compound & system & method & remark & result \\
\hline
decomposition of adsorbed CH₃F to adsorbed CH₃ and adsorbed F on the nitrogen-terminated (101̄1) face of ε-TaN & - & harmonic transition-state theory on rev-vdW-DF2 & this method missed its lab check on barriers; a structure isn't fully relaxed & log10(k_1/s⁻¹), forward step, T = 200 °C 10.3; log10(k_1/s⁻¹), forward step, T = 300 °C 10.9; log10(k_1/s⁻¹), forward step, T = 400 °C 11.3; log10(k_rev/s⁻¹) at 300 °C, per site at unit coverages -15.8; log10 of the reactive sticking coefficient at 300 °C 0.0 \\
(Ca, Hf)-codoped GaN in the rocksalt structure (25% and 25% of cation sites, respectively) & no applied stress, one SQS realization with cell contents Ga₂₄Ca₁₂Hf₁₂N₄₈ & HSE06 on r2SCAN+rVV10 geometries & this method missed its lab check & theoretical band gap (counting any defect levels) 2.87 eV \\